detailed balance with unit sticking on rev-vdW-DF2 predicts that (CH3)2NNH2* on Ni(111) (remark: this method missed its lab check on binding energies) has a log10 of the rate constant for desorption in s⁻¹ at 200 °C of 3.5, a log10 of the rate constant for desorption in s⁻¹ at 300 °C of 6.0 and a log10 of the rate constant for desorption in s⁻¹ at 400 °C of 7.6.
HSE gives an O vacancy near the interface of SiO2 on Si3N4 (0.2 Å into the amorphous Si3N4 from interface 1, at a site bonded to 2 Si) (remark: one site in one model; one charge is only metastable; the glass itself may hold the carrier; the defect moves or rebonds away from this site; not converged with the cell's size; this method missed its lab check; includes rebonding) a configuration-coordinate difference ΔQ between the +2 and 0 charge states of 21.0 amu^½ Å.